AlLaBa2Te5 (No. 36), (100) face, AlLaBa2Te5-terminated, with AlLaBa2Te5 beneath, from the bulk band edges by HSE → ionization energy 4.9 eV
VCa2O4 (No. 55), (201) face, Ca-terminated, with O beneath, from the bulk band edges by HSE → ionization energy 4.4 eV
NaCuSO4F (No. 15), (100) face, O-terminated, with O and NaCuSF beneath, from the bulk band edges by r²SCAN → ionization energy 7.3 eV
Na6(PO4)2·H2O (C2/c), (001) surface, ending in O over Na, from the bulk band edges by r²SCAN → ionization energy 5.7 eV
Rh2O3(II)-type Al2O3, (101) face, O-terminated, with Al beneath, from the bulk band edges by HSE → ionization energy 8.5 eV
K2Zn3(SeO3)4 (C2/c), (100) surface, ending in K over Se, from the bulk band edges by r²SCAN → ionization energy 5.5 eV
LiZr2As3O12 (No. 167), (10-14) face, O-terminated, with ZrO beneath, from the bulk band edges by HSE → ionization energy 8.0 eV
InAgTeS (No. 9), (11-1) face, Te-terminated, with In, Te and In beneath, from the bulk band edges by r²SCAN+rVV10 → ionization energy 5.3 eV
stannite CdCu2GeSe4 (No. 121), (001) face, terminated by a half-occupied layer of Cu, with 2 Se beneath, from the bulk band edges by r²SCAN → ionization energy 4.8 eV
MoAgF6 (No. 2), (010) face, F-terminated, with 2 F beneath, from the bulk band edges by HSE → ionization energy 7.4 eV
Ta2Zn3O8 (No. 15), (110) face, terminated by 2 O, with Zn beneath, from the bulk band edges by r²SCAN → ionization energy 7.7 eV
C14H10Li2O6 (No. 14), (10-2) face, H-terminated, with H and 2 C beneath, from the bulk band edges by HSE → ionization energy 5.5 eV
lanarkite-type MoPb2O5, (001) face, O-terminated, with Mo beneath, from the bulk band edges by HSE → ionization energy 7.8 eV
Os2Mg4LiH13 (No. 194), (10-10) face, terminated by a half-occupied layer of Mg4H6, with 4 H beneath, from the bulk band edges by HSE → ionization energy 5.7 eV
Bi2Ca2Ba2O (No. 139), (001) face, Ba-terminated, with Bi beneath, from the bulk band edges by HSE → ionization energy 2.9 eV
Ca2BiO4 (Fd-3m), (110) surface, ending in half a plane of CaO2 over CaBiO2, from the bulk band edges by HSE → ionization energy 5.2 eV